Simulation summary

crystal, case, functional, remark, result
α-cristobalite SiO2(101) with 4.9 single silanols per nm², "band of the Si-O stretch of O bonded to two Si (mixed with the O-Si stretch of SiH3 bonded to O; one mode per cell) at the reacting site after the step O-H* + SiH3(NiPr2) → O-SiH3* + HNiPr2, 1.6 nm² cell", DFT (PBEsol), such values missed their lab check in r2SCAN+rVV10; the product may have lower forms, harmonic wavenumber 1143 cm⁻¹
a-In2O3, "O atom (neighbours In at 2.04 Å (which has 5 O), In at 2.06 Å (6 O), In at 2.09 Å (5 O)), defect-free, quenched sample 2, 1 eV broadening, energy scale calibrated to ZnO's measured peak", r2SCAN with half a core hole, not checked against measurements; a learned potential made the glass, O K-edge σ_abs at peak 1 of 2 1.00 Mb; O K-edge XAS peak cross-section (peak 2 of 2) 1.09 Mb
bare C54-phase TiSi2(001), "reaction Ru(EtCp)(NC4H4) → C11H12NRu* + H* (by C-H scission; Ru(EtCp)(NC4H4) = (ethylcyclopentadienyl)(pyrrolyl)ruthenium), 1.57 nm² cell", RPBE//r2SCAN+rVV10, r2SCAN+rVV10 missed its lab check on barriers; its electronic state is in doubt; the slab has a lower form, "transition-state level, with the zero of energy at the separated reactants -1.02 eV"
amorphous InGaZnO4 cooled from the melt at 270 K/ps, "O atom (bonded to 1 In, 1 Ga and 1 Zn; to 1 In, 2 Ga and 1 Zn without the defect; 3.01 Å from the defect) at interstitial H (charge +1; as a hydroxyl; nearest metals Zn at 2.2 Å, Ga at 2.4 Å, Zn at 2.6 Å, Zn at 2.7 Å and In at 2.7 Å)", LAK on r2SCAN geometries, such values missed their lab check; a learned potential made the glass, C_Q(¹⁷O) 3.25 MHz